Computed values

We ran rev-vdW-DF2 on HfTa2C3(001) (space group Cmcm, #63) (thickness t = 6.7 Å) (remark: doubtful: it includes the strain energy of another functional's geometry) and found that its E_surf is 1.96 J m-2.
We ran DFT-PBEsol on MnCoS2 (space group R-3m, #166) (remark: doubtful: it includes the strain energy of another functional's geometry) and found that its ΔH_f is -0.34 eV/atom.
When a neutral N-site vacancy in Ti2Mo2CN (space group I-4m2, #119) (supercell size: 30 atoms, reference: pure elements) is calculated with DFT-PBE (remark: doubtful: it includes the strain energy of another functional's geometry), the E_f is 2.80 eV.
When a sheet of Si4H (with Cl for the outermost H) is calculated with DFT-PBE, the electron affinity is 4.84 eV.